Q: What does SevenNet-0+D3(BJ) (machine-learned potential) give for Sn4SiGe3 (space group Cm)?
A: The softest optical mode frequency at q = 0 (negative if unstable) is 41.11 cm-1.